ZrNb2V3N6 (P3m1) (under uniaxial strain of -1% in the [0001] direction) was studied in DFT-PBE, where its mean transverse strain equals 0.226 %.

Within DFT-PBEsol, MoP (P6_3/mmc) (under uniaxial strain of -1.5% in the [1-100] direction) is found to have a mean transverse strain of 0.388 %.

Within DFT-PBEsol, Mg2Cd3Zn3O8 (P3m1) (+1.2% uniaxial strain along [0001]) is found to have a mean transverse strain of -0.465 %.

Within DFT-r2SCAN, InAlSb2 (P3m1) (+2% uniaxial strain along [11-20]) is found to have a mean transverse strain of -0.501 %.

AgTaO3 (R-3c) (under uniaxial strain of +4.5% in the [1-100] direction) was studied in DFT-PBEsol, where its mean transverse strain equals -1.904 %.

Within DFT-PBE, SrCaSTe (R3m) (under uniaxial strain of +1% in the [0001] direction) is found to have a mean transverse strain of -0.278 %.

Cr2O3 (R-3c) (+1.5% uniaxial strain along [11-20]) was studied in DFT-PBEsol, where its mean transverse strain equals -0.481 %.

Sc2InAl2N5 (I4/mmm) (under uniaxial strain of +2% in the [001] direction) was studied in DFT-PBEsol, where its mean transverse strain equals -0.488 %.

Within DFT-r2SCAN, 10H-SiC (P3m1) (under uniaxial strain of +3.6% in the [1-100] direction) is found to have a mean transverse strain of -0.436 %.

Within DFT-r2SCAN, calcite-type SrCO3 (R-3c) (-1.5% uniaxial strain along [1-100]) is found to have a mean transverse strain of 0.640 %.

beta-Si3N4 (under uniaxial strain of +2.25% in the [0001] direction) was studied in DFT-PBE, where its mean transverse strain equals -0.405 %.

Co4AgCu3 (I4/mmm) (under uniaxial strain of +2.4% in the [001] direction) was studied in DFT-PBE (remark: doubtful), where its mean transverse strain equals -0.748 %.

Within DFT-PBEsol, Na2PF (P3) (under uniaxial strain of -1.5% in the [0001] direction) is found to have a mean transverse strain of 0.668 %.

Within DFT-PBEsol, CdCrSe2 (R3m) (-2% uniaxial strain along [11-20]) is found to have a mean transverse strain of 0.827 %.

Within PBE+D3(BJ), ZrSe2 (P-3m1) (under uniaxial strain of -4.5% in the [11-20] direction) is found to have a mean transverse strain of 0.757 %.

Within DFT-PBEsol, tetragonal BaFe2As2 (I4/mmm) (under uniaxial strain of -0.8% in the [001] direction) is found to have a mean transverse strain of 0.239 %.

TiNbCo6 (P4/mmm) (under uniaxial strain of +2% in the [001] direction) was studied in DFT-PBEsol, where its mean transverse strain equals -0.673 %.

Within DFT-r2SCAN, Li2MgZrO4 (I-4m2) (under uniaxial strain of +1.6% in the [001] direction) is found to have a mean transverse strain of -0.262 %.

NbMoCN (P3m1) (under uniaxial strain of +2% in the [1-100] direction) was studied in DFT-PBEsol, where its mean transverse strain equals -0.539 %.

Within DFT-PBE, chalcopyrite ZnGeAs2 (under uniaxial strain of -3% in the [001] direction) is found to have a mean transverse strain of 0.991 %.

SnSi5C6 (R3) (under uniaxial strain of -2.25% in the [1-100] direction) was studied in DFT-PBE, where its mean transverse strain equals 0.345 %.

Within DFT-PBEsol, rutile-type RuO2 (under uniaxial strain of +1% in the [001] direction) is found to have a mean transverse strain of -0.365 %.

TiHfCN (R3m) (under uniaxial strain of +3% in the [0001] direction) was studied in DFT-PBEsol, where its mean transverse strain equals -0.641 %.

Within DFT-PBE, MgS (P6_3mc) (under uniaxial strain of -0.5% in the [1-100] direction) is found to have a mean transverse strain of 0.170 %.